Ca2CdO3 [P-3m1], (10-10) surface, 11.7 Å film; DFT (r2SCAN); surface energy σ 1.98 J/m^2
GdPtP [P-6m2], (11-20) surface, 8.2 Å film; hybrid DFT (HSE06) (remark: doubtful: it includes the strain energy of another functional's geometry); surface energy σ 1.47 J/m^2
TiAl₅ (010) surface [C2/m, monoclinic], film thickness 17.1 Å; MACE-MPA-0 (machine-learned potential); surface energy σ 1.00 J/m^2
ScPdAu4 [C2/m], (010) surface, 4.3 Å film; DFT (r2SCAN); surface energy σ 1.20 J/m^2
LaYRuPd (110) surface [F4̄3m, cubic], film thickness 9.9 Å; hybrid DFT (HSE06) (remark: doubtful: it includes the strain energy of another functional's geometry); surface energy σ 1.02 J/m^2
BiTeS (001) surface [C2/m, monoclinic], film thickness 5.6 Å; DFT (PBEsol) (remark: doubtful: the k-mesh, or the interpolation on it, may be too coarse); surface energy σ 0.22 J/m^2
Ti₃Ta₂Ru₄Co (110) surface [P4mm, tetragonal], film thickness 6.4 Å; DFT (LDA) (remark: doubtful: it includes the strain energy of another functional's geometry); surface energy σ 2.81 J/m^2
TiPt₅ (100) surface [Cmmm, orthorhombic], film thickness 7.7 Å; TM (remark: doubtful: it includes the strain energy of another functional's geometry); surface energy σ 2.67 J/m^2
ZnAs₂ (001) surface [P2₁/c, monoclinic], film thickness 11.7 Å; optB88-vdW (remark: doubtful: it includes the strain energy of another functional's geometry); surface energy σ 0.67 J/m^2
YNiSn (101̄0) surface [P6̄2m, hexagonal], film thickness 18.7 Å; DFT (LDA) (remark: doubtful: it includes the strain energy of another functional's geometry); surface energy σ 1.63 J/m^2
CdO (111) surface [Pm3̄n, cubic], film thickness 5.4 Å; hybrid DFT (HSE06); surface energy σ 0.61 J/m^2; vs experimental value: CdO (Fm-3m): mean surface energy = 0.5 J/m² (rough surface enthalpy from heat of dissolution of powder, heat of solution calorimetry)
Ni5Al [Pmmn], (010) surface, 11.1 Å film; MEAM (force field); surface energy σ 2.08 J/m^2